Cs2Pb2Cl3I3 (P-4m2) by hybrid DFT (HSE06) -> theoretical energy gap 2.6 eV
Cu2InScO4 (P2/m), on the lattice of Cu2InAlO4 by DFT (LDA) -> average electron effective mass 0.67 m_e
Mg2CdCaSe4 (Cm), +2% biaxial strain in the (001) plane by DFT (r2SCAN) -> distance from magnesium to the furthest atom in its first coordination sphere 2.664 Å, lattice strain perpendicular to the (001) planes -2.538 %
SnSiO4 (P-421m), +1.5% biaxial strain in the (001) plane by DFT-PBE -> theoretical energy gap 1.6 eV